Simulation summary

Within HISS, a sheet of MgSn4ZnO6 (space group Cm) (2 layers) is found to have a calculated minimum vertical band gap of 2.442 eV.

Within r2SCAN, a (10-10)-oriented surface of CdPb2Te3 (space group P-3m1) (11.6-Å-thick slab) is found to have an ionization energy of 4.93 eV.

Within r2SCAN, a neutral Ti-on-Sc antisite in Al4Ti2Sc (space group I4/mmm) (supercell size: 28 atoms, reference: pure elements) is found to have a formation energy E_f of 0.73 eV.

Within LDA, a (010)-oriented surface of Cu2CdGeSe4 (copper cadmium germanium selenide) (space group Pmn2_1) (13.7-Å-thick slab) is found to have a calculated VBM–CBM gap of 0.29 eV. In experiments on bulk Cu2CdGeSe4 (wurtz-stannite, Pmn21), the band gap is 1.2 eV (300 K, direct).

Within r2SCAN, Ag2TeSeS (space group Cm) is found to have an electronic density of states near the Fermi level (within about 0.4 eV) of 0.381 states/eV per atom and a mixing enthalpy with respect to C2/m Ag2Te2S and C2/m Ag2Se2S of -0.850 meV atom⁻¹.

Within PBEsol, VRbSe2 (space group Fddd) is found to have an electronic density of states near the Fermi level (within about 0.4 eV) of 0.584 states/eV per atom, a spin polarisation in the vicinity of the Fermi level of -10.49 % and a maximum spin magnetic moment on a single atom of 0.420 Bohr magnetons.

Within PET-OMat-S (machine-learned potential), ZrNb2CrC4 (space group R3m) is found to have a G_VRH of 149.6 GPa, an E_Hill of 373.5 GPa, a C11 of 441.0 GPa, a C12 of 150.1 GPa, a C13 of 163.0 GPa and a C33 of 397.2 GPa.

ordered ZnS0.125Se0.875 (space group Cm) was studied in r2SCAN, where its unit-cell parameter a equals 13.06 Å, its unit-cell edge length b equals 7.950 Å and its c-axis lattice parameter equals 6.885 Å.

Within r2SCAN, a neutral O interstitial in ordered Zr0.4Ti0.6C (space group R-3m) (40-atom host supercell) is found to have an electronic density of states near the Fermi level (within about 0.4 eV) of 0.153 states/eV per atom.

PdBaO3 (space group C2/m) was studied in PBEsol+DMFT, where its calculated VBM–CBM gap equals 2.42 eV.

Within LDA, ordered Rb0.8K0.2H (space group R-3m) (remark: doubtful) is found to have a hole effective mass (harmonic mean over directions) of 0.846 m₀.

Within r2SCAN, PbGa20N9P12 (space group Cm) is found to have a unit-cell parameter a of 6.250 Å, a unit-cell edge length b of 10.82 Å and a c-axis lattice parameter of 20.83 Å.

Within PBEsol, Au4Pd2Ba (space group I4/mmm) (remark: doubtful: the k-mesh, or the interpolation on it, may be too coarse) is found to have an electronic density of states near the Fermi level (within about 0.4 eV) of 0.389 states/eV per atom.

Within HSE06, NbSc2Ba3O9 (space group P-3m1) is found to have an electronic density of states near the Fermi level (within about 0.4 eV) of 0.429 states/eV per atom.

Within WC, the (100) surface of PbTi2O5 (space group Pmmn) (5.6 Å film) is found to have an E_vac − E_CBM of 2.44 eV.

Within r2SCAN, a (110)-oriented surface of Ga2Au3Y (space group C2/m) (8.5-Å-thick slab) is found to have an average nearest-neighbor distance of 2.635 Å, a separation of the film's two opposite outermost atomic planes of 7.574 Å and a shortest interatomic distance d_min of 2.486 Å.